| Compound | Case | Method | Remark | Result |
|---|---|---|---|---|
| As DB (backed by 2 Ga) near the Al₂O₃/GaAs(001) interface (As-terminated GaAs) | 0.7 Å into the GaAs from interface 1, the upper As-terminated (001) face of GaAs against Al2O3, total charge 0, reaction: among the atoms of As• + HCl, a step that breaks Cl-H and forms As-H and Al-Cl | DFT (r2SCAN) | one path at one site in one model; not checked against measurements | energy of the initial state relative to the neutral dangling bond alone and HCl in the gas 0.57 eV |
| Ge dangling bond backed by two Ge atoms and one Si atom near the interface of SiO₂ on Si₀.₂₅Ge₀.₇₅(001) at its own lattice constant | 0.5 Å into the Si0.25Ge0.75 from interface 2, total charge 0, reaction: Ge• + HCl → Ge-Cl + H | HISS | one path at one site in one model; not checked against measurements | energy of the initial state relative to the neutral dangling bond alone and HCl in the gas 0.06 eV; energy of the final state relative to the neutral dangling bond alone and HCl in the gas 1.20 eV; reaction energy from separated reactants to separated products 1.11 eV |
| germanium dangling bond with two Ge neighbors and one O neighbor, near the interface between Ge(001) and Al₂O₃ | 0.9 Å into the Ge from interface 1, the upper (001) face of Ge against Al2O3, total charge 0, reaction: Ge• + HCl → Ge-Cl + H | r2SCAN+rVV10 | one path at one site in one model; the released atom ends up bonded, not free; not checked against measurements | energy of the initial state relative to the neutral dangling bond alone and HCl in the gas 0.10 eV; energy of the transition state relative to the neutral dangling bond alone and HCl in the gas 0.35 eV |